{"compound": "zinc-blende Si₀.₅Ge₀.₅", "space_group": "F4̄3m, No. 216", "system": "rhenium on the silicon site (ReSi), an ordered alloy, charge +1, spin 1, about Td symmetry, nucleus: Re with 4 Ge at 2.46 Å, part of the defect and with the most spin", "method": "PBEsol on HSE06 geometries", "remark": "transition-metal guests' couplings missed their lab check; another electronic state than HSE06's; not a gapped ground state in this method; the orbital term is left out, and may be large", "anisotropic ¹⁸⁷Re hyperfine constant b (A∥ = a + 2b) [MHz]": 0.00}